Crystal, System, Functional, Remark, E_onset(with defect) − E_onset(without defect) for the same atom's O K-edge absorption [eV], "ΔE_centroid (O K-edge XAS, relative to the same atom without the defect) [eV]"
amorphous In-Ga-Zn-O (In:Ga:Zn = 1:3:6), "O atom (of a hydroxyl; neighbours Zn at 2.08 Å (which has 5 O), Zn at 2.15 Å (5 O), In at 2.32 Å (6 O); H at 0.966 Å; 0.97 Å from the defect) at interstitial H (charge +1; as a hydroxyl; nearest metals Zn at 2.5 Å, Zn at 2.5 Å, Zn at 2.5 Å, In at 2.6 Å and Zn at 3.1 Å)", r²SCAN with half a core hole, such values missed their lab check; a learned potential made the glass, 1.98, 1.37
amorphous In-Ga-Zn oxide (In:Ga:Zn = 1:1:4), "O atom (of a hydroxyl; neighbours Ga at 1.99 Å (which has 5 O), Zn at 2.01 Å (4 O), Zn at 2.18 Å (5 O); H at 0.979 Å; 0.98 Å from the defect) at interstitial H (charge +1; as a hydroxyl; nearest metals Zn at 2.4 Å, Ga at 2.5 Å, Zn at 2.7 Å, Zn at 2.7 Å and Zn at 2.7 Å)", LAK with a full core hole on r²SCAN geometries, such values missed their lab check; a learned potential made the glass; includes a lasting rearrangement of the glass, 1.63, 1.16
amorphous In-Ga-Zn-O (In:Ga:Zn = 2:1:1), "O atom (neighbours Ga at 1.89 Å (which has 4 O), In at 2.07 Å (4 O), In at 2.30 Å (6 O); 2.07 Å from the defect) at an O vacancy (charge +2; the missing O was bonded to 4 In; nearest metals In at 2.1 Å, In at 2.2 Å, In at 2.6 Å, In at 2.9 Å and In at 3.5 Å)", r²SCAN with half a core hole, such values missed their lab check; a learned potential made the glass, -0.76, -0.55
amorphous In-Ga-Zn-O (In:Ga:Zn = 1:1:2), "O atom (of a hydroxyl; neighbours Zn at 1.96 Å (which has 4 O), In at 2.13 Å (5 O); H at 0.979 Å; 0.98 Å from the defect) at interstitial H (charge +1; as a hydroxyl; nearest metals Zn at 2.3 Å, In at 2.5 Å, Zn at 2.6 Å, In at 2.7 Å and Zn at 3.2 Å)", r²SCAN with a full core hole, such values missed their lab check; a learned potential made the glass, 2.03, 1.08
amorphous InGaZnO4 (cooled at 270 K/ps), "O atom (of a hydroxyl; neighbours Ga at 1.85 Å (which has 4 O), In at 2.21 Å (5 O); H at 0.967 Å; 0.97 Å from the defect) at interstitial H (charge +1; as a hydroxyl; nearest metals Ga at 2.5 Å, In at 2.7 Å, Zn at 3.0 Å, In at 3.2 Å and Ga at 3.6 Å)", r²SCAN with half a core hole, such values missed their lab check; a learned potential made the glass, 2.87, 1.59
amorphous In-Zn oxide (In:Zn = 1:1), "O atom (of a hydroxyl; neighbours Zn at 2.06 Å (which has 4 O), In at 2.28 Å (6 O), In at 2.29 Å (6 O); H at 0.972 Å; 0.97 Å from the defect) at interstitial H (charge +1; as a hydroxyl; nearest metals Zn at 2.5 Å, In at 2.6 Å, In at 2.6 Å, Zn at 2.6 Å and Zn at 2.9 Å)", r²SCAN with half a core hole, such values missed their lab check; a learned potential made the glass; includes a lasting rearrangement of the glass, 2.11, 1.18
amorphous In-Ga-Zn-O (In:Ga:Zn = 4:2:3), "O atom (of a hydroxyl; neighbours Zn at 2.02 Å (which has 4 O), Zn at 2.05 Å (4 O), In at 2.30 Å (6 O); H at 0.993 Å; 0.99 Å from the defect) at interstitial H (charge +1; as a hydroxyl; nearest metals Zn at 2.3 Å, Zn at 2.4 Å, In at 2.7 Å, In at 2.8 Å and Ga at 2.9 Å)", LAK with a full core hole on r²SCAN geometries, such values missed their lab check; a learned potential made the glass; the structure isn't a minimum in HSE06; includes a lasting rearrangement of the glass, 1.75, 1.07
In₂O₃ in the amorphous state, "O atom (neighbours In at 2.08 Å (which has 5 O), In at 2.09 Å (6 O), In at 2.21 Å (5 O); 3.61 Å from the defect) at an O vacancy (charge 0; the missing O was bonded to 3 In; nearest metals In at 1.9 Å, In at 2.4 Å, In at 3.1 Å, In at 3.7 Å and In at 3.8 Å)", LAK with a full core hole on r²SCAN geometries, such values missed their lab check; a learned potential made the glass; the structure isn't a minimum in HSE06; it may ionize in a larger cell; includes a lasting rearrangement of the glass, 0.11, 0.18